Simulation summary

| compound | symmetry | system | method | result |
|---|---|---|---|---|
| Cu2PdY4Zn | - | (11-20) thin film, ~7 Å thick ({110} of the parent cubic lattice), outermost Cu replaced by Ag | DFT-PBEsol | mean nearest-neighbour (NN) spacing 2.911 angstrom; z_max − z_min of the atomic positions 4.989 angstrom; distance from a substituent to the closest unsubstituted atom of the slab 2.913 angstrom |
| trigonal CoFe2 | P-3m1 | (10-10) surface, film 10.3 angstroms in thickness | DFT-PBEsol | mean nearest-neighbour (NN) spacing 2.362 angstrom; distance between the top and bottom atomic planes of the slab 9.037 angstrom; shortest nearest-neighbor distance 2.256 angstrom |
| tetragonal GeLaMg2Sn | I4mm | (100) surface, film 11.0 angstroms in thickness | DFT-PBEsol | mean nearest-neighbour (NN) spacing 2.820 angstrom; distance between the top and bottom atomic planes of the slab 9.354 angstrom; shortest nearest-neighbor distance 2.648 angstrom |
| monoclinic Al8Nb3 | C2/m | (100) surface, film 9.2 angstroms in thickness | DFT (r2SCAN) | mean nearest-neighbour (NN) spacing 2.683 angstrom; distance between the top and bottom atomic planes of the slab 8.426 angstrom; shortest nearest-neighbor distance 2.637 angstrom |